DFT results

Crystal; Case; Method; Remark; log stability constant (log₁₀ K) at 25 °C
the aqueous equilibrium [Cd(H2O)7]²⁺ + C4H4O6²⁻ ⇌ [Cd(C4H4O6)(H2O)5] + 2 H2O; ligand, in any protonation state: L-tartrate; r²SCAN-D4/SMD//B3LYP-D4 with no outer waters; "the same calculation in ωB97M-V/SMD missed its lab check; the method's mean absolute error on like measurements is 8.8 log units"; 7.2